First-principles data

uncharged 180° domain wall in an NbOI2-type monolayer of NbOBr2, at +2% strain along the metal-oxygen chain axis with the other axis held, started within a pair of chains, two walls per 4 cells by DFT (PBEsol) (remark: not checked against measurements; the wall may be at a saddle, and functionals differ widely) -> domain-wall energy per unit length (negative when stripes are favoured) 1.59 meV/Å, wall width (from the steepest gradient between rows) 3.0 Å, maximum polar displacement between domain walls normalized to the single-domain value 1